{"compound": "trigonal ordered Hg0.5Zn0.5Se", "space_group": "P3m1", "system": "at the lattice parameters of HgZnS2", "method": "LC-ωPBE", "theoretical band gap [eV]": 5.57}
{"compound": "orthorhombic ordered In0.2Al0.8As0.8Sb0.2", "space_group": "Imm2", "method": "HSE06", "theoretical band gap [eV]": 1.62}
{"compound": "Sc4Ga3N7", "space_group": "R3m", "method": "r2SCAN", "theoretical band gap [eV]": 1.03}
{"compound": "orthorhombic BaSn2F6", "space_group": "Immm", "method": "r²SCAN+rVV10", "theoretical band gap [eV]": 3.64}
{"compound": "trigonal In2H2IBr3", "space_group": "P3m1", "method": "LDA", "theoretical band gap [eV]": 0.00}
{"compound": "orthorhombic Ni5Al3", "space_group": "Cmmm", "system": "biaxial ε∥ = +1%, (010) plane", "method": "WC", "theoretical band gap [eV]": 0.00}
{"compound": "tetragonal Sr2ScSbO6", "space_group": "I4/m", "system": "biaxial ε∥ = -0.8%, (110) plane", "method": "r²SCAN+rVV10", "theoretical band gap [eV]": 4.64}
{"compound": "tetragonal Ti2WNbC4", "space_group": "P4mm", "method": "PBEsol+DMFT", "theoretical band gap [eV]": 0.00}
{"compound": "tetragonal rutile SnO2", "system": "uniaxial strain ε = +0.8% along [110]", "method": "HISS", "theoretical band gap [eV]": 4.33, "experiment": "unstrained SnO2 (P42/mnm): band gap 3.6 eV (bulk)"}
{"compound": "rhombohedral Li4CaP2", "space_group": "R-3m", "method": "HSE06", "theoretical band gap [eV]": 1.74}
{"compound": "tetragonal Au2ZnSiS4", "space_group": "I-42m", "method": "vdW-DF2", "theoretical band gap [eV]": 0.00}
{"compound": "Cu2Al7", "space_group": "P-31m", "system": "on the lattice of Ag2Al7", "method": "HSE06", "theoretical band gap [eV]": 0.00}
{"compound": "Na3TaSe3S", "space_group": "Cm", "method": "r2SCAN", "theoretical band gap [eV]": 2.62}
{"compound": "tetragonal ordered Na0.5Li0.5ScTe2", "space_group": "I-4", "method": "HSE06", "theoretical band gap [eV]": 2.73}
{"compound": "trigonal Al3NP2", "space_group": "P3m1", "system": "at a pressure of 20 GPa", "method": "SCAN+rVV10", "theoretical band gap [eV]": 0.28}
{"compound": "Mg2Zn2SeTe3", "space_group": "P-4m2", "method": "PBEsol", "theoretical band gap [eV]": 1.58}
{"compound": "NiAs-type MgS", "space_group": "P63/mmc", "method": "r²SCAN0", "theoretical band gap [eV]": 5.60}
{"compound": "BaWS4", "space_group": "I41/amd", "method": "HSE06", "theoretical band gap [eV]": 2.35}
{"compound": "hexagonal NaCl", "space_group": "P63/mmc", "method": "HISS", "theoretical band gap [eV]": 6.79, "experiment": "NaCl (phase not stated): band gap 8.5 eV (approximate, exciton absorption not clearly separated, optical absorption)"}
{"compound": "rhombohedral ordered Ga0.75Al0.25P0.25As0.75", "space_group": "R3m", "system": "(11-20) biaxial strain, ε∥ = +2.4%, ε⊥ = 0", "method": "HSE06", "theoretical band gap [eV]": 1.35}
{"compound": "monoclinic Pd3PtPb4", "space_group": "Pm", "system": "at the lattice parameters of Pd3PtSn4", "method": "HSE06", "theoretical band gap [eV]": 0.00}
{"compound": "monoclinic SrPbMgO2ICl", "space_group": "Cm", "method": "HSE06", "theoretical band gap [eV]": 3.83}
{"compound": "orthorhombic PbGe2S6", "space_group": "Fdd2", "method": "RS-DDH", "remark": "doubtful: the result may owe much to the strain of another method's geometry", "theoretical band gap [eV]": 1.38}
{"compound": "monoclinic ordered In0.5Ga0.5BiS", "space_group": "Cm", "system": "[001], [010] shear strain component = +2.25%", "method": "LDA", "theoretical band gap [eV]": 0.27}